{"formula": "cubic ordered Zn₀.₂₅Cd₀.₇₅Te", "sg": "P4̄3m, cubic", "xc": "vdW-DF-cx", "remark": "doubtful: it includes the strain energy of another functional's geometry", "energy of mixing from ZnTe and CdTe in the R3m structure [meV/atom]": 6.798}